Calculated properties

La2NAs (P3m1) | DFT (PBEsol) | E_f: -1.03 eV per atom
Co2IrRu (C2/m), -0.8% [010] uniaxial strain | DFT (PBEsol) | N(E) within ~0.2 eV of EF: 1.430 states/eV per atom | Fermi velocity averaged over the Fermi surface: 3.327 10⁵ m/s | spin polarisation in the vicinity of the Fermi level: -7.67 % | largest on-site spin moment: 1.239 μ_B
VZrSi (P4/nmm), [001]–[100] shear strain: +4.5% | DFT (PBEsol) | N(E) within ~0.2 eV of EF: 0.503 states/eV per atom
Cd3HgS3Se (Pm), +3% uniaxial strain along [001] | B3PW91 | theoretical E_gap: 1.51 eV
Mo3ZrN4 (P-3m1) | revTPSS | N(E) within ~0.2 eV of EF: 0.385 states/eV per atom
CoRh (R-3m), -1% [11-20] uniaxial strain | CHGNet 0.3.0 (machine-learned potential) | atomic volume: 12.7 Å3/atom
MoTaO4, ultrathin sheet, biaxial in-plane strain ε = +0.75% | r2SCAN meta-GGA | electron work function: 7.47 eV
Ga2Eu3As4 (C2/c) | PBE+U | atomic volume: 27.0 Å3/atom
Fe5Mn3 (Cmm2), [100]–[001] shear strain: +6.75% | DFT-LDA | magnetization M: 1.50 μB/atom
Zn2SSe (R3m), -1.2% [0001] uniaxial strain | DFT (PBE) | theoretical minimum vertical band gap: 1.324 eV
ZrHf4N5 (R-3m) | DFT (PBEsol) | a: 3.180 angstrom | unit-cell parameter c: 39.12 angstrom | mass density: 12.73 g/cm3 | mean nearest-neighbour distance: 2.241 angstrom | shortest Hf–neighbor distance in the first coordination shell: 2.221 angstrom | longest Hf bond length in the first coordination shell: 2.253 angstrom
B2PSb (R3m), P = 8 GPa | DFT (PBEsol) | lowest zone-center optical phonon frequency (negative if imaginary): 142.2 cm⁻¹
Sn2CuAu (P3m1), -1% [0001] uniaxial strain | r2SCAN meta-GGA | N(E) within ~0.4 eV of EF: 0.314 states/eV per atom | uniaxial stress (tension positive): -1.550 GPa
TiTaGe2Si2 (F222) | PET-OMat-S (machine-learned potential) | incompressibility: 143 GPa
zinc tantalate (P4_2/mnm) | WC (remark: doubtful: it includes the strain energy of another functional's geometry) | E_f: -2.57 eV per atom
Co3Sr2LiO6 (Fmmm) | PBE+U | a: 8.088 angstrom | b-axis length: 10.96 angstrom | unit-cell parameter c: 13.61 angstrom
Mo3HfN4 (P-3m1), -3% (0001) biaxial strain | r2SCAN meta-GGA | lattice strain Δd/d0 of the (0001) planes: 1.766 %
PtPdSi2 (P21/m) | SCAN (remark: doubtful: it includes the strain energy of another functional's geometry) | E_f: -0.71 eV per atom
Nb3TaN4 (Pmm2), -3% (001) biaxial strain | DFT-LDA | N(E) within ~0.2 eV of EF: 0.202 states/eV per atom
GaBiO3 (I4/mcm) | DFT (PBE) | E_f: -1.41 eV per atom
zinc-blende silver bromide | PET-MAD-S 1.6 (machine-learned potential) | elastic stiffness c11: 29.81 GPa | elastic stiffness c12: 31.57 GPa | elastic stiffness c44: -0.05 GPa
AlGaN2 (Cm) | DFT (PBE) (remark: doubtful: it includes the strain energy of another functional's geometry) | E_f: -0.91 eV per atom
AlCoLa2O6 (P4/mmm) | HSE06 hybrid DFT | magnetization M: 0.00 μB/atom
NbScH2 (Pmmm), +0.8% [100] uniaxial strain | MACE-MPA-0 (machine-learned potential) | lowest zone-center optical phonon frequency (negative if imaginary): 121.1 cm⁻¹